Computed values

At the harmonic transition-state theory on rev-vdW-DF2 level, the reaction Mo(N(CH3)2)4* → Mo(N(CH3)2)3* + N(CH3)2* on Si-terminated hexagonal MoSi2(10-11) (remark: this method missed its lab check on barriers; the saddle has no imaginary mode on a rigid slab; further bonds break past the saddle) shows a lg(k$_{fwd}$/s⁻¹) at 200 °C of 12.0, a lg(k$_{fwd}$/s⁻¹) at 300 °C of 12.2, a lg(k$_{fwd}$/s⁻¹) at 400 °C of 12.3, a common logarithm of the rate constant of the back reaction in s⁻¹ per site, at 300 °C and unit coverages of -2.4 and a log10 of the probability of reaction per surface impingement from the gas at 300 °C of 0.0.
According to harmonic transition-state theory on RPBE//rev-vdW-DF2, the reaction Rh(acac)(CO)2* + O* → Rh(acac)(CO)* + CO2* on Rh(111) precovered with 5.1 O per nm² (1.57 nm² cell, acac: acetylacetonate) (remark: the barrier may be too low, as DFT didn't follow the whole path; DFT didn't follow the whole path; may be too fast, as any rise to the separated fragments isn't counted) has a common logarithm of the rate constant of the forward reaction in s⁻¹ per site, at 200 °C and unit coverages of -2.6, a common logarithm of the rate constant of the forward reaction in s⁻¹ per site, at 300 °C and unit coverages of 0.1 and a common logarithm of the rate constant of the forward reaction in s⁻¹ per site, at 400 °C and unit coverages of 2.1.
At the harmonic transition-state theory on optB88-vdW//rev-vdW-DF2 level, the reaction CH2C* + O* → CHC* + OH* on Ir(211) (remark: the same calculation in rev-vdW-DF2 missed its lab check on barriers; a lower path, on which other bonds change too, may exist) shows a common logarithm of the rate constant of the forward reaction in s⁻¹ per site, at 200 °C and unit coverages of -3.9, a common logarithm of the rate constant of the forward reaction in s⁻¹ per site, at 300 °C and unit coverages of -0.9, a common logarithm of the rate constant of the forward reaction in s⁻¹ per site, at 400 °C and unit coverages of 1.2 and a common logarithm of the rate constant of the back reaction in s⁻¹ per site, at 300 °C and unit coverages of -3.1.
According to harmonic transition-state theory on optB88-vdW//rev-vdW-DF2, c-[CCH(O)CH$_{2}$CH$_{2}$CHCH]* + O* → c-[CCH(O)CH$_{2}$CHCHCH]* + OH* on Ru(10$\bar{1}$1) (remark: the same calculation in rev-vdW-DF2 missed its lab check on barriers) has a common logarithm of the rate constant of the forward reaction in s⁻¹ per site, at 200 °C and unit coverages of -1.1, a common logarithm of the rate constant of the forward reaction in s⁻¹ per site, at 300 °C and unit coverages of 1.5, a common logarithm of the rate constant of the forward reaction in s⁻¹ per site, at 400 °C and unit coverages of 3.2 and a common logarithm of the rate constant of the back reaction in s⁻¹ per site, at 300 °C and unit coverages of 2.5.
According to harmonic transition-state theory on r2SCAN+rVV10//rev-vdW-DF2, *Ti(N(CH$_{3}$)$_{2}$)2Cl$_{2}$ + *Al(CH$_{3}$)$_{2}$Cl → *Ti(N(CH$_{3}$)$_{2}$)2Cl + *Al(CH$_{3}$)$_{2}$Cl$_{2}$ on γ-TiAl(110) (Al-terminated) (remark: the same calculation in rev-vdW-DF2 missed its lab check on barriers; the energy of spin polarization is rev-vdW-DF2's; close to its periodic image, so may depend on the cell's size; the slab's lower magnetic state isn't used; further bonds break past the saddle) has a common logarithm of the rate constant of the forward reaction in s⁻¹ per site, at 200 °C and unit coverages of 2.6, a common logarithm of the rate constant of the forward reaction in s⁻¹ per site, at 300 °C and unit coverages of 4.4, a common logarithm of the rate constant of the forward reaction in s⁻¹ per site, at 400 °C and unit coverages of 5.6 and a common logarithm of the rate constant of the back reaction in s⁻¹ per site, at 300 °C and unit coverages of 5.2.
According to harmonic transition-state theory on RPBE//rev-vdW-DF2, Al(N(CH$_{3}$)$_{2}$)2Cl* decomposition to Al(N(CH$_{3}$)$_{2}$)Cl* and N(CH$_{3}$)$_{2}$* on the Al-terminated (110) surface of Al$_{3}$Ta has a lg(k$_{fwd}$/s⁻¹) at 200 °C of 3.3, a lg(k$_{fwd}$/s⁻¹) at 300 °C of 5.0, a lg(k$_{fwd}$/s⁻¹) at 400 °C of 6.3, a common logarithm of the rate constant of the back reaction in s⁻¹ per site, at 300 °C and unit coverages of 5.5 and a log10 of the probability of reaction per surface impingement from the gas at 300 °C of -1.9.
At the harmonic transition-state theory on rev-vdW-DF2 level, the reaction CH3C(C)(CH2)NH2* → CH3C(C)NH2* + CH2* on Co(0001) (remark: this method missed its lab check on barriers) shows a lg(k$_{fwd}$/s⁻¹) at 200 °C of 9.3, a lg(k$_{fwd}$/s⁻¹) at 300 °C of 9.9, a lg(k$_{fwd}$/s⁻¹) at 400 °C of 10.4 and a common logarithm of the rate constant of the back reaction in s⁻¹ per site, at 300 °C and unit coverages of 7.1.
At the harmonic transition-state theory on rev-vdW-DF2 level, cyclo[CH$_{2}$CH$_{2}$CH$_{2}$CH$_{2}$CH$_{2}$CH$_{2}$]* → cyclo[CH$_{2}$CH$_{2}$CH$_{2}$CH$_{2}$CH$_{2}$CH]* + H* on Cu(111) (remark: this method missed its lab check on barriers) shows a lg(k$_{fwd}$/s⁻¹) at 200 °C of -1.6, a lg(k$_{fwd}$/s⁻¹) at 300 °C of 0.8, a lg(k$_{fwd}$/s⁻¹) at 400 °C of 2.5, a common logarithm of the rate constant of the back reaction in s⁻¹ per site, at 300 °C and unit coverages of 9.0 and a log10 of the probability of reaction per surface impingement from the gas at 300 °C of -10.0.
According to harmonic transition-state theory on RPBE//rev-vdW-DF2, the reaction Ni(Me-amd)2* + H* → Ni(Me-amd)* + HMe-amd* on Si-terminated NiSi2(111) (HMe-amd: N,N'-dimethylacetamidine, Me-amd: N,N'-dimethylacetamidinate) (remark: the saddle is only one stage's, and another may be higher; DFT didn't follow the whole path) has a common logarithm of the rate constant of the forward reaction in s⁻¹ per site, at 200 °C and unit coverages of -1.5, a common logarithm of the rate constant of the forward reaction in s⁻¹ per site, at 300 °C and unit coverages of 1.1, a common logarithm of the rate constant of the forward reaction in s⁻¹ per site, at 400 °C and unit coverages of 2.8 and a common logarithm of the rate constant of the back reaction in s⁻¹ per site, at 300 °C and unit coverages of -7.9.
According to harmonic transition-state theory on rev-vdW-DF2, scission of surface-bound CH$_{3}$N(C)CH$_{2}$C(CH)O into surface-bound CH$_{3}$N(C)CH$_{2}$CO and CH on Ni(111) (remark: this method missed its lab check on barriers) has a lg(k$_{fwd}$/s⁻¹) at 200 °C of 6.5, a lg(k$_{fwd}$/s⁻¹) at 300 °C of 7.7, a lg(k$_{fwd}$/s⁻¹) at 400 °C of 8.6 and a common logarithm of the rate constant of the back reaction in s⁻¹ per site, at 300 °C and unit coverages of 6.7.
According to harmonic transition-state theory on rev-vdW-DF2, the reaction cyclo[CCHCHCHCH]* → cyclo[CCCHCHCH]* + H* on Al/Rh-terminated RhAl(110) (remark: this method missed its lab check on barriers) has a lg(k$_{fwd}$/s⁻¹) at 200 °C of 8.2, a lg(k$_{fwd}$/s⁻¹) at 300 °C of 9.1, a lg(k$_{fwd}$/s⁻¹) at 400 °C of 9.8 and a common logarithm of the rate constant of the back reaction in s⁻¹ per site, at 300 °C and unit coverages of 6.0.
According to harmonic transition-state theory on RPBE//rev-vdW-DF2, the step in which adsorbed WCl$_{2}$ and adsorbed H react to give adsorbed WCl and adsorbed HCl on W(110) (remark: only an estimate, as no saddle converged) has a common logarithm of the rate constant of the forward reaction in s⁻¹ per site, at 200 °C and unit coverages of -10.5, a common logarithm of the rate constant of the forward reaction in s⁻¹ per site, at 300 °C and unit coverages of -5.9, a common logarithm of the rate constant of the forward reaction in s⁻¹ per site, at 400 °C and unit coverages of -2.6 and a common logarithm of the rate constant of the back reaction in s⁻¹ per site, at 300 °C and unit coverages of 10.3.
At the harmonic transition-state theory on r2SCAN+rVV10//rev-vdW-DF2 level, the reaction PH* → H* + P* on Ni-terminated δ-Ni2Si(100) (axes b < a < c) (remark: the same calculation in rev-vdW-DF2 missed its lab check on barriers) shows a lg(k$_{fwd}$/s⁻¹) at 200 °C of 12.8, a lg(k$_{fwd}$/s⁻¹) at 300 °C of 12.9 and a lg(k$_{fwd}$/s⁻¹) at 400 °C of 13.0.
At the harmonic transition-state theory on RPBE//rev-vdW-DF2 level, the reaction AlCpI2* → AlCpI* + I* on Al-terminated θ-CuAl2(001) (remark: an adsorbate has partly split) shows a lg(k$_{fwd}$/s⁻¹) at 200 °C of 10.4, a lg(k$_{fwd}$/s⁻¹) at 300 °C of 10.7 and a lg(k$_{fwd}$/s⁻¹) at 400 °C of 10.9.
At the harmonic transition-state theory on rev-vdW-DF2 level, H$_{2}$(a) → 2 H(a) over Mo(111) (remark: this method missed its lab check on barriers) shows a lg(k$_{fwd}$/s⁻¹) at 200 °C of 12.6, a lg(k$_{fwd}$/s⁻¹) at 300 °C of 12.6, a lg(k$_{fwd}$/s⁻¹) at 400 °C of 12.7, a common logarithm of the rate constant of the back reaction in s⁻¹ per site, at 300 °C and unit coverages of 4.7 and a log10 of the probability of reaction per surface impingement from the gas at 300 °C of -0.4.
According to harmonic transition-state theory on r2SCAN+rVV10//rev-vdW-DF2, the reaction BO* → B* + O* on Si-terminated C54-TiSi$_{2}$(111) (remark: the same calculation in rev-vdW-DF2 missed its lab check on barriers; the surface itself rearranges) has a lg(k$_{fwd}$/s⁻¹) at 200 °C of 0.4, a lg(k$_{fwd}$/s⁻¹) at 300 °C of 2.3, a lg(k$_{fwd}$/s⁻¹) at 400 °C of 3.7 and a common logarithm of the rate constant of the back reaction in s⁻¹ per site, at 300 °C and unit coverages of -0.1.
At the harmonic transition-state theory on optB88-vdW//rev-vdW-DF2 level, the dissociation of adsorbed CH$_{3}$CH$_{2}$C into adsorbed CH$_{3}$CHC and H on the Co/Si-terminated CoSi(100) surface (remark: the same calculation in rev-vdW-DF2 missed its lab check on barriers) shows a lg(k$_{fwd}$/s⁻¹) at 200 °C of 5.9, a lg(k$_{fwd}$/s⁻¹) at 300 °C of 7.2, a lg(k$_{fwd}$/s⁻¹) at 400 °C of 8.1 and a common logarithm of the rate constant of the back reaction in s⁻¹ per site, at 300 °C and unit coverages of 9.2.
According to harmonic transition-state theory on optB88-vdW//rev-vdW-DF2, the reaction Pt(cyclo[CCHCHCHCH])* → Pt* + cyclo[CCHCHCHCH]* on Si-terminated PtSi(011) (axes b < a < c) (remark: the same calculation in rev-vdW-DF2 missed its lab check on barriers; the saddle has no imaginary mode on a rigid slab) has a lg(k$_{fwd}$/s⁻¹) at 200 °C of 5.0, a lg(k$_{fwd}$/s⁻¹) at 300 °C of 6.4, a lg(k$_{fwd}$/s⁻¹) at 400 °C of 7.4 and a common logarithm of the rate constant of the back reaction in s⁻¹ per site, at 300 °C and unit coverages of 10.1.
At the harmonic transition-state theory on RPBE//rev-vdW-DF2 level, the reaction BN* → B* + N* on Al-terminated Al3Ti(110) shows a lg(k$_{fwd}$/s⁻¹) at 200 °C of -1.3, a lg(k$_{fwd}$/s⁻¹) at 300 °C of 1.1 and a lg(k$_{fwd}$/s⁻¹) at 400 °C of 2.8.
According to harmonic transition-state theory on r2SCAN+rVV10//rev-vdW-DF2, the fragmentation Ta(HBr)NBr$_{4}$(a) → TaNBr$_{4}$(a) + HBr(a) on (10$\bar{1}$1)-oriented ε-TaN with nitrogen termination (remark: the same calculation in rev-vdW-DF2 missed its lab check on barriers; the barrier may be too low, as DFT didn't follow the whole path) has a lg(k$_{fwd}$/s⁻¹) at 200 °C of 11.9, a lg(k$_{fwd}$/s⁻¹) at 300 °C of 12.2, a lg(k$_{fwd}$/s⁻¹) at 400 °C of 12.3 and a common logarithm of the rate constant of the back reaction in s⁻¹ per site, at 300 °C and unit coverages of -6.5.
At the harmonic transition-state theory on rev-vdW-DF2 level, the formation of Al(N(CH$_{3}$)$_{2}$)2* and (Cp)* from Al(N(CH$_{3}$)$_{2}$)2(Cp)* on CoAl(110) terminated by both Al and Co atoms (remark: this method missed its lab check on barriers; the program warned about an electronic state) shows a lg(k$_{fwd}$/s⁻¹) at 200 °C of 8.5, a lg(k$_{fwd}$/s⁻¹) at 300 °C of 9.4 and a lg(k$_{fwd}$/s⁻¹) at 400 °C of 10.1.
According to harmonic transition-state theory on rev-vdW-DF2, the conversion of adsorbed Ti(NH)F$_{3}$ and adsorbed hydrogen into adsorbed Ti(NH)F$_{2}$ and adsorbed HF on N/Ti-terminated TiN(100) (remark: this method missed its lab check on barriers; freeing the products takes more than this barrier; only an estimate, as no saddle converged; a reactant or product has no intact minimum) has a common logarithm of the rate constant of the forward reaction in s⁻¹ per site, at 200 °C and unit coverages of -4.4, a common logarithm of the rate constant of the forward reaction in s⁻¹ per site, at 300 °C and unit coverages of -1.2 and a common logarithm of the rate constant of the forward reaction in s⁻¹ per site, at 400 °C and unit coverages of 1.0.
According to harmonic transition-state theory on optB88-vdW//rev-vdW-DF2, the reaction MoCl$_{4}$* + H* → MoCl$_{3}$* + HCl* on Si-terminated Mo$_{3}$Si(110) (remark: the same calculation in rev-vdW-DF2 missed its lab check on barriers; the saddle is only one stage's, and another may be higher; DFT didn't follow the whole path) has a common logarithm of the rate constant of the forward reaction in s⁻¹ per site, at 200 °C and unit coverages of 4.0, a common logarithm of the rate constant of the forward reaction in s⁻¹ per site, at 300 °C and unit coverages of 5.7, a common logarithm of the rate constant of the forward reaction in s⁻¹ per site, at 400 °C and unit coverages of 6.9 and a common logarithm of the rate constant of the back reaction in s⁻¹ per site, at 300 °C and unit coverages of 7.5.
According to harmonic transition-state theory on rev-vdW-DF2, the reaction Mo(N(CH3)2)(NH3)* → Mo(N(CH3)2)* + NH3* on Mo/N-terminated β-Mo2N(001) (remark: this method missed its lab check on barriers) has a lg(k$_{fwd}$/s⁻¹) at 200 °C of 5.8, a lg(k$_{fwd}$/s⁻¹) at 300 °C of 7.0 and a lg(k$_{fwd}$/s⁻¹) at 400 °C of 7.9.